First-principles data

At the r²SCAN+rVV10 level, F substitutional at the S site of freestanding single-layer 1T-SnS2 shows a favored charge state with the Fermi energy at the gap centre of 1 e.
According to r²SCAN+rVV10, a vacancy of Se beside a vacancy of Se across the layer in free-standing monolayer SnSe (puckered) has a favored charge state with the Fermi energy at the gap centre of 0.00 e.
According to rev-vdW-DF2, Si on Ga's site in free-standing monolayer GaSe has a favored charge state with the Fermi energy at the gap centre of 1 e.
At the rev-vdW-DF2 level, a vacancy of S in free-standing monolayer MoS2 (2H) under 4% biaxial tension shows a favored charge state with the Fermi energy at the gap centre of 0.00 e.
According to HSE, W on Se's site in free-standing monolayer WSe2 (2H) under 4% biaxial tension (remark: a charge is only barely stable) has a favored charge state with the Fermi energy at the gap centre of 0.00 e, an upper end of the range of stable charges of 1 e and a most negative thermodynamically stable charge of -1 e.
At the HSE level, Sb on Ga's site in free-standing monolayer GaTe (remark: a charge is only barely stable) shows a favored charge state with the Fermi energy at the gap centre of 0.00 e, an upper end of the range of stable charges of 2 e and a most negative thermodynamically stable charge of -1 e.
At the rev-vdW-DF2 level, Ga_W in free-standing monolayer 2H-WS2 shows a favored charge state with the Fermi energy at the gap centre of 0.00 e.
According to rev-vdW-DF2, Ni substitutional at the Se site of freestanding single-layer 1T-PtSe2 has a favored charge state with the Fermi energy at the gap centre of 0.00 e.
At the r²SCAN+rVV10 level, In_Mo in free-standing monolayer 2H-MoSe2 shows a favored charge state with the Fermi energy at the gap centre of 0.00 e.
According to r²SCAN+rVV10, gold ad-atom on a free-standing single sheet of hexagonal BN has a favored charge state with the Fermi energy at the gap centre of 0.00 e.
According to HSE, C substitutional at the Se site of freestanding single-layer 1T-SnSe2 has a favored charge state with the Fermi energy at the gap centre of 1 e, an upper end of the range of stable charges of 2 e and a most negative thermodynamically stable charge of 0.00 e.
According to r²SCAN+rVV10, Si on an outer site of N in free-standing monolayer WSi2N4 has a favored charge state with the Fermi energy at the gap centre of -1 e.